Simulation summary

We ran r²SCAN+D4 on YOBr (No. 139) and found that its formation energy per atom is -3.25 eV per atom.

When MgBaS2 (No. 19) is calculated with r2SCAN meta-GGA, the formation energy per atom is -1.97 eV per atom.

We ran HSEsol on AgBaSe2 (No. 12) and found that its formation energy per atom is -1.19 eV per atom.

We ran r2SCAN meta-GGA on Mn2KP2 (No. 139) and found that its formation energy per atom is -0.68 eV per atom.

We ran r2SCAN meta-GGA on ScNbNiC3 (P4/nmm) and found that its formation energy per atom is -0.45 eV per atom.

When Hg2SiSe4 (I-4) is calculated with r²SCAN+rVV10, the formation energy per atom is -0.37 eV per atom.

We ran r2SCAN meta-GGA on AlCoLi2O4 (No. 164) and found that its formation energy per atom is -2.31 eV per atom.

When USi (Pnma) is calculated with r2SCAN meta-GGA, the formation energy per atom is -0.36 eV per atom. When USi (phase not stated) is measured, the formation enthalpy is -20.2 kcal/mol, or -0.438 eV/atom (298 K).

We ran r2SCAN meta-GGA on Al3RhMn6 (No. 166) and found that its formation energy per atom is -0.33 eV per atom.

We ran HSEsol on KAg3S2 (P-3m1) and found that its formation energy per atom is -0.44 eV per atom.

We ran r²SCAN+U+rVV10 on MnGe3O7 (No. 148) and found that its formation energy per atom is -1.86 eV per atom.

We ran r2SCAN meta-GGA on beta-GaCuO2 and found that its formation energy per atom is -1.34 eV per atom.

When LuAlF6 (Fm-3m) is calculated with r2SCAN meta-GGA, the formation energy per atom is -4.10 eV per atom.

We ran HSE06 hybrid DFT on RuOF3 (No. 9) and found that its formation energy per atom is -1.54 eV per atom.

We ran DFT (PBE) on Os4WHf5 (No. 123) and found that its formation energy per atom is -0.49 eV per atom.

We ran optB86b-vdW on HfTa3Te6 (Cm) and found that its formation energy per atom is -0.41 eV per atom.